First-principles data

compound; case; method; remark; result
bare (110)-oriented tungsten surface; "surface W atom (bonded to 10 W, and to Cl and Ti of the adsorbate; level with the adsorbate-free surface's top heavy atom; one of 4 alike) beside reacted TiCl4 (split into Cl2Ti (on W) and 2 × Cl (on W)), coverage 0.88 per nm²"; PBEsol ΔSCF on r2SCAN+rVV10 geometries; "its lab check passed, but had no case like this; other products may be lower"; "Fermi-referenced W 4f7/2 XPS binding energy calibrated to a single measured peak 31.14 eV; tungsten 4f7/2 core-electron binding energy shift (ΔCEBE) from the same level in the substrate -0.26 eV"
monoclinic HfO2(010) between W(110) electrodes; "W atom (bonded to 14 W at 2.69 to 3.19 Å; 4.4 Å into the electrode from the electrode's outer plane) in a stack"; r2SCAN ΔSCF; "atoms' shifts narrowly missed their lab check; one small model of the interface"; "XPS binding energy of W 4f7/2 with respect to the Fermi level, calibrated to a single experimental line 31.03 eV; W 4f BE shift vs. the electrode-interior average 0.00 eV"
α-cristobalite SiO2(101) with 4.9 single silanols per nm²; W atom (bonded to O and 4 F, and to O of the surface) of intact adsorbed WOF4, coverage 0.61 per nm²; HSE06 ΔSCF on r2SCAN+rVV10 geometries; "its lab check passed, but had no case like this; its calibration, in a metal, may not carry over; less sure, as electrons probably drifted into a level that the hole pulls down; functionals disagree widely; less sure for a transition metal in a compound"; binding energy Eb of the tungsten 4f7/2 level with respect to the vacuum level of the surface without adsorbates (calibrated to one measured line) 44.11 eV
amorphous SiO2 sandwiched between W(110) electrodes with 1.8 additional O atoms/nm²; "W atom (bonded to 2 O at 2.04 to 2.25 Å and 7 W at 2.60 to 3.19 Å; in the electrode's outer plane) in a stack"; LAK ΔSCF on r2SCAN geometries; "atoms' shifts narrowly missed their lab check; one small model of the interface; the stack has a lower, rebuilt form"; "XPS binding energy of W 4f7/2 with respect to the Fermi level, calibrated to a single experimental line 31.23 eV; W 4f BE shift vs. the electrode-interior average 0.05 eV"